Computed values

formula & space group & system & method & remark & result \\
\hline
Fe-for-Zr substitution in a freestanding 1T-phase ZrSe2 monolayer & - & - & r2SCAN+rVV10 & such values missed their lab check & (-1/-2) defect level above the top of the valence band 1.05 eV; (-1/-2) defect level below the bottom of the conduction band -0.21 eV; ε(-1/-2) − E_vac -4.94 eV \\
clean (100) facet of the cubic polymorph of TaN (distorted structure) & - & Cl atom (bonded to Ta of the surface; one of 3 alike) of reacted PCl3 (split into P (on N and Ta) and 3 × Cl (on Ta)), surface coverage 0.65 nm⁻² & r2SCAN ΔSCF on r2SCAN+rVV10 geometries & its lab check passed, but had no case like this; the thin slab distorts; the surface is metastable, as it has a lower form; the slab is probably too thin, so it may be 0.4 eV off; other products may be lower & Cl 2p3/2 core-level binding energy (CLBE, Fermi-level reference, aligned to one measured peak) 198.18 eV \\
(2×1)-reconstructed Ge(100) surface with each dimer atom capped by a single H & - & band of the antisymmetric Hf-N stretch of N bonded to two C and Hf (mixed with the rock of CH3 bonded to N; symmetric N-C stretch of CH3 bonded to N; 2 modes per cell) at the reacting site after the step Ge-H* + Hf(NMe2)4 → Ge-Hf(NMe2)3* + HNMe2, A_cell = 1.3 nm² & DFT (PBEsol) & not checked against measurements; the product may have lower forms; rough, from few k-points & absolute IR intensity A per cell (E ∥ surface, both directions summed) 83 km/mol \\
reaction Ti(CH3)2Cp2* + H* → Ti(CH3)2(Cp)* + CpH* on Si-terminated TiSi(210) (axes b < c < a) & - & - & harmonic transition-state theory on rev-vdW-DF2 & this method missed its lab check on barriers; the path may rise further; only an estimate, as no saddle converged & log10 of the forward rate constant in s⁻¹ at 200 °C, per site at unit coverages -1.5; log10 of the forward rate constant in s⁻¹ at 300 °C, per site at unit coverages 1.1; log10 of the forward rate constant in s⁻¹ at 400 °C, per site at unit coverages 2.9; common logarithm of the rate constant of the back reaction in s⁻¹ per site, at 300 °C and unit coverages -2.2 \\
amorphous mixed oxide of indium, gallium and zinc in the atomic proportions 3:2:1 & - & In atom (bonded to 6 O; 3.49 Å from the defect) at an O vacancy holding one H (charge -1; as H on metal; the missing O was bonded to 2 In and 1 Ga; nearest metals In at 1.9 Å, In at 2.1 Å, Ga at 2.4 Å, Ga at 3.3 Å and Ga at 3.4 Å) & r2SCAN meta-GGA & such values missed their lab check, which had only other elements; a learned potential made the glass; it may ionize in a larger cell; metals trap two of the electrons, and in HSE06 such forms are almost never as stable as charge +1 & ¹¹⁵In quadrupole coupling C_Q (eQV_zz/h) -297 MHz; η (EFG) 0.42 \\
α-cristobalite SiO2(101) slab terminated by 2.4 Me3SiO and 2.4 OH groups per nm² of surface & - & C atom (in a molecule with no bond to the surface; bonded to H, 2 C and Zr; one of 5 alike) of intact adsorbed ZrCp(NMe2)3, surface coverage 0.61 nm⁻² & PBEsol ΔSCF on r2SCAN+rVV10 geometries & not checked against measurements; one of several forms of this termination & ΔBE(C 1s) vs. gas-phase ZrCp(NMe2)3 C bonded to H, 2 C and Zr -0.75 eV \\
fluorinated monoclinic HfO2 (001) surface with 7.6 F in bridging sites per nm², after 1.9 HF per nm² adsorbed & - & removal of one surface atom as H2O(g), A = 1.05 nm² per surface cell & HSE06//r2SCAN+rVV10 & not checked against measurements; an upper bound; the starting surface has a lower form & energy required for removal at the least strongly held site found, any ligands being taken from the surface 1.70 eV \\
orthorhombic Si2CN4 & Aea2 & Pd_C, Δμ_Pd = 0 eV, Δμ_C = 0 eV, relative to the elemental phases & r2SCAN with HSE06 band edges & the host itself is unstable; the chemical potentials are unsure; not converged with the cell's size; not checked against measurements & E_f(q = +2, E_F = E_VBM) 4.88 eV; E_f(q = +1, E_F = E_VBM) 4.88 eV; E_f(q = 0, E_F = E_VBM) 6.30 eV; E_f(q = -1, E_F = E_VBM) 9.00 eV; E_f(q = -2, E_F = E_VBM) 12.55 eV; formation energy (E_F = E_g/2) 6.11 eV \\
OH-functionalized Si(111) surface with one group bonded to each top-layer Si & - & band of the bend of OH bonded to Si (4 modes per cell) at the reacting site after the step O-H* + MoO2Cl2 → O-MoO2Cl* + HCl, A_cell = 1.2 nm² & DFT (PBEsol) & not checked against measurements; an idealized termination; the product may have lower forms; rough, from few k-points & absolute IR intensity A per cell (E ∥ surface, both directions summed) 600 km/mol \\
GaN(0001), with three F for every four top Ga atoms & - & ligand transfer F* + SiHCl(CH3)2 → Cl* + SiHF(CH3)2, which hands Cl to a top Ga atom (originally bonded to 3 N and 3 F), 1.40 nm² cell & HSE06-D3(BJ)//r2SCAN+rVV10 & not checked against measurements; the polar slab has an unscreened field & adsorption energy before reaction (negative if bound) -1.69 eV; ΔE_rxn (separated reactants → adsorbed products, before desorption) -2.04 eV; ΔE (separated reactants → separated products, most stable surface structure found) -0.94 eV \\
reaction Al(C2H5)2* + NiCl2* → Al(C2H5)2Cl* + NiCl* on the Al-terminated NiAl(100) surface & - & - & harmonic transition-state theory on rev-vdW-DF2 & this method missed its lab check on barriers & log10 of the forward rate constant in s⁻¹ at 200 °C, per site at unit coverages 6.2; log10 of the forward rate constant in s⁻¹ at 300 °C, per site at unit coverages 7.3; log10 of the forward rate constant in s⁻¹ at 400 °C, per site at unit coverages 8.0; common logarithm of the rate constant of the back reaction in s⁻¹ per site, at 300 °C and unit coverages 8.4 \\
amorphous InGaZnO4 (a-InGaZnO4) & - & Zn atom (neighbours O at 1.97, 1.97, 1.99 and 1.99 Å; nearest metal Zn at 2.84 Å; 4.66 Å from the defect) at an O vacancy holding one H (charge 0; as H on metal; the missing O was bonded to 1 In, 1 Ga and 2 Zn; nearest metals Ga at 2.0 Å, Zn at 2.2 Å, In at 2.3 Å, Zn at 2.4 Å and In at 3.5 Å) & r2SCAN meta-GGA & a learned potential made the glass; it may ionize in a larger cell; this form is never the stable one in HSE06 & s-orbital spin population in the atom's PAW sphere 0.006 electrons; p-orbital spin population in the atom's PAW sphere 0.003 electrons; on-site d spin population (PAW sphere) 0.000 electrons \\
amorphous WO3 & - & reaction W-O + H2S → W-SH + H-O of one molecule with one W-O bond, at one 1.7 Å bond picked for a low transition state, with the attacked W bonded to 4 O, and the leaving O to 1 W, with the molecule beside it, before it reacts & r2SCAN+rVV10 & a learned potential made the glass; other bonds change too; its cells are open ones, with large voids & distance of the departing oxygen atom from the attacked tungsten atom 1.70 Å; r(W_attacked–S_molecule) 3.50 Å; internuclear distance r from the transferred H to the S of the attacking molecule 1.35 Å; distance between the leaving O and the transferred H 4.11 Å \\
HCOOH* → HCOO* + H* on Mo(321) precovered with 10.8 F/nm² & - & lateral cell area: 1.11 nm² & harmonic transition-state theory on optB88-vdW//rev-vdW-DF2 & the same calculation in rev-vdW-DF2 missed its lab check on clean surfaces' barriers; any barrier to entering the layer is left out & log10(s_r) at 300 °C, with s_r the reactive sticking coefficient without blocking by the layer -3.3 \\
amorphous oxide of In and Zn in the atomic ratio 5:1 & - & O atom (bonded to 1 In and 3 Zn; 3.29 Å from the defect) at an O vacancy holding one H (charge +1; as H on metal; the missing O was bonded to 1 In and 2 Zn; nearest metals Zn at 1.8 Å, Zn at 1.9 Å, In at 2.0 Å, In at 3.2 Å and In at 3.7 Å) & r2SCAN meta-GGA & such values missed their lab check; a learned potential made the glass & ¹⁷O quadrupole coupling C_Q (eQV_zz/h) 3.17 MHz; η (EFG) 0.55 \\
(Ca, Zr)-codoped Al0.75Sc0.25N in the rocksalt structure (8.33% and 8.33% of cation sites, respectively) & - & fully relaxed Al28Sc12Zr4Ca4N48 supercell, one special quasi-random structure & r2SCAN+rVV10 & - & effective coordination number of Zr 5.9; mean interatomic distance from Zr to its bonded neighbors 2.185 Å; effective coordination number of N 5.5; mean interatomic distance from N to its bonded neighbors 2.118 Å \\